SiAs4Se8 (space group #216) by r2SCAN+rVV10 → mean on-site interatomic force constant (IFC) for Si 202 N/m, mean on-site interatomic force constant (IFC) for As 99 N/m, mean on-site interatomic force constant (IFC) for Se 100 N/m
orthorhombic ZnGeN2, temp. 600 K by DFT-r2SCAN → cubic force at classical thermal amplitudes (% of harmonic) 20, percent 4-phonon contribution to τ⁻¹ of heat-carrying phonons 8, 100 × κC/(κP + κC) 1
LuMoO4 (space group #15) by r2SCAN+U → per-axis rms displacement of Lu atoms from equilibrium at 0 K 0.030 Å, per-axis rms displacement of Mo atoms from equilibrium at 0 K 0.031 Å, per-axis rms displacement of O atoms from equilibrium at 0 K 0.054 Å
BaCa2Ti2O7 (space group I4/mmm) by DFT-r2SCAN → formation energy per atom -3.37 eV/atom